DFT results

compound	system	theory	remark	result
zinc-blende InP	P_{In}–Be_{In} complex, charge 0, Cs symmetry, local vibrational mode: the 12th highest of 13 found about its light atoms, in a phonon gap	r²SCAN	further local modes may be missing	share of the mode's kinetic energy (on a P 2.28 Å from the defect's P, the lower in share of 2 such) 0.04
V_O–H complex near the a-Hf0.5Zr0.5O2/a-SiO2 interface	1.2 Å deep in a-Hf0.5Zr0.5O2, measured from interface 1	HSE	one site in one model; shallow levels aren't counted; the passivant doesn't stay bonded at the defect; includes a wider rearrangement of the stack	stable charge with the Fermi level at the VBM of amorphous Hf0.5Zr0.5O2 3 e; stable charge with the Fermi level at the CBM of amorphous Hf0.5Zr0.5O2 1 e
3C-SiC	C_{Si}–B_{Si} complex, 3C polytype, charge 0, Cs symmetry, local vibrational mode: the 3rd highest of 6, mostly of atoms other than the defect's C and B, in a phonon gap	HSE06 at r2SCAN's lattice	its lab check passed, but had no case like this	harmonic wavenumber 714 cm-1
amorphous indium zinc oxide with an atomic In:Zn ratio of 1:2	Zn atom (bonded to 4 O; 2.98 Å from the defect) at an O vacancy (charge +2; the missing O was bonded to 1 In and 3 Zn; nearest metals Zn at 1.9 Å, Zn at 2.3 Å, In at 2.3 Å, Zn at 2.6 Å and Zn at 2.9 Å)	LAK on r2SCAN geometries	such values missed their lab check; a learned potential made the glass	quadrupole coupling C_Q of ⁶⁷Zn -18.3 MHz